| Compound | Symmetry | System | Method | Density [g cm⁻³] | N(EF) [per eV per atom] |
|---|---|---|---|---|---|
| cubic MnO3 | Pm-3m, No. 221 | no spin | r²SCAN+U | 3.86 | 0.854 |